Nb$_4$AuAlC$_2$ in P$\bar{6}$m2, (11$\bar{2}$0)-oriented surface, 6.2-Å-thick slab by DFT (r2SCAN) (remark: doubtful: the cells may differ in a second way, such as a distortion that only some of them made, so their differences needn't come from the stated change) => DOS within ~0.2 eV of E$_F$ 0.501 states/eV per atom